Calculated properties

compound; case; theory; Wiberg bond order from B to the ligand's phenolic O; Wiberg bond order of the B–hydroxide bond
[B(C6H5O2)(OH)2] in water; "trigonal planar, singlet, ligand bound by 1 phenolic O, protonated at phenolic O; ligand, in any protonation state: catecholate"; ωB97M-V/SMD//B3LYP-D4 with no outer waters; 0.92; 1.01